Ta3Cu in Pm-3m, no. 221, (111) face, 7.0 Å film by PW91 => density of states within about 0.2 eV of the Fermi level 1.022 states/eV per atom
PtNiSi2 in Pmn21 by GGA-PBEsol => density of states within about 0.2 eV of the Fermi level 0.272 states/eV per atom
ZrTiNbN3 in Imm2, no. 44, (010) face, 4.4 Å film by GGA-PBEsol => density of states within about 0.2 eV of the Fermi level 0.473 states/eV per atom
LiAg2 in P-3m1, no. 164, (0001) face, 20.6 Å film by GGA-PBEsol => density of states within about 0.2 eV of the Fermi level 0.270 states/eV per atom
Pt2Al3 in P-3m1, no. 164, (10-10) face, 10.9 Å film by DFT-LDA => density of states within about 0.2 eV of the Fermi level 0.276 states/eV per atom
beta-Sn in I41/amd, (110) surface, 6.3 Å film by DFT-LDA => density of states within about 0.2 eV of the Fermi level 1.040 states/eV per atom
Ag2CuAl2, (001) film, about 9 Å thick ({110} on the underlying tetragonal axes), with Au for the outermost Ag by GGA-PBE => density of states within about 0.2 eV of the Fermi level 0.324 states/eV per atom
chromium phosphide, (001) film, about 9 Å thick by GGA-PBE (remark: doubtful) => density of states within about 0.2 eV of the Fermi level 1.181 states/eV per atom
rutile WO2 in P42/mnm by GGA-PBEsol => density of states within about 0.2 eV of the Fermi level 0.287 states/eV per atom
anti-CdI2-type dititanium oxide in P-3m1, no. 164 by r²SCAN => density of states within about 0.2 eV of the Fermi level 0.323 states/eV per atom, mean Fermi velocity 4.230 10⁵ m/s
NbWTe4 in Cm, no. 8, sheet, 3 layers by r²SCAN => density of states within about 0.2 eV of the Fermi level 0.473 states/eV per atom
TaMoN2 in P-3m1, no. 164, (10-10) face, 9.9 Å film by optB86b-vdW => density of states within about 0.2 eV of the Fermi level 0.414 states/eV per atom
titanium monosilicide in Cmmm, no. 65, (010) face, 16.4 Å film by WC => density of states within about 0.2 eV of the Fermi level 0.647 states/eV per atom
3C-silver, (111) face, 4.8 Å film by DFT-LDA => density of states within about 0.2 eV of the Fermi level 0.287 states/eV per atom
CoFe in Pm-3m by GGA-PBEsol (remark: doubtful) => density of states within about 0.2 eV of the Fermi level 3.310 states/eV per atom, mean Fermi velocity 1.642 10⁵ m/s
face-centered cubic iridium, (110) face, 5.5 Å film by revPBE => density of states within about 0.2 eV of the Fermi level 1.834 states/eV per atom
PdCoO2 delafossite, (10-10) face, 5.0 Å film by GGA-PBE => density of states within about 0.2 eV of the Fermi level 0.808 states/eV per atom
Ta2WMoN4 in Cm, no. 8 by GGA-PBEsol => density of states within about 0.2 eV of the Fermi level 0.685 states/eV per atom
TiPtSiGe in Pmc2_1, no. 26, (010) face, 6.5 Å film by GGA-PBE => density of states within about 0.2 eV of the Fermi level 0.623 states/eV per atom
HfZrH4 in C2/m, no. 12 by GGA-PBEsol => density of states within about 0.2 eV of the Fermi level 0.198 states/eV per atom
titanium disilicide, (001) film, about 9 Å thick by DFT-LDA => density of states within about 0.2 eV of the Fermi level 0.806 states/eV per atom
rock-salt TiN in Fm-3m, (110) surface, 17.8 Å film by GGA-PBE => density of states within about 0.2 eV of the Fermi level 0.427 states/eV per atom
TiWAsP in Imm2, no. 44 by GGA-PBEsol => density of states within about 0.2 eV of the Fermi level 0.256 states/eV per atom, mean Fermi velocity 2.936 10⁵ m/s
RuRhCoAl3 in Amm2, no. 38, (010) face, 6.2 Å film by r²SCAN => density of states within about 0.2 eV of the Fermi level 0.633 states/eV per atom